* Ir (111), bare, reaction Ru(EtCp)2 → Ru(EtCp)* + EtCp* (Ru(EtCp)2 = bis(ethylcyclopentadienyl)ruthenium) at a full inhibitor layer of (dimethylamino)trimethylsilane (bound by SiMe3(NMe2) → SiC5H14N* + ½ H2; 1.9 per nm²), 1.59 nm² cell, gas at 10 Pa: transition-state theory on optB88-vdW//r2SCAN+rVV10 (remark: not checked against measurements; a higher saddle may lie on the way; from a constrained structure, not a true saddle; the inhibitors move aside, over an unknown barrier; the top may be a constrained point on the way into the layer; with estimated vibrations) log10 of the rate constant of the reaction from the adsorbed state in s⁻¹ (250 °C) -13.1
* amorphous Al2O3 with 7.2 OH per nm², reaction O-H* + MoCl5 → O-MoCl4* + HCl at a full inhibitor layer of 1,2-ethanedithiol (bound by ethanedithiol + OH* → C2H5S2* + H2O; 2.7 per nm²), 1.11 nm² cell, gas at 10 Pa: transition-state theory on HSE06-D3(BJ)//r2SCAN+rVV10 (remark: not checked against measurements; an unconfirmed saddle; one patch of a glass that a learned potential made; the slab has a lower form; with estimated vibrations) log10 of the rate constant of the reaction from the adsorbed state in s⁻¹ (400 °C) -1.7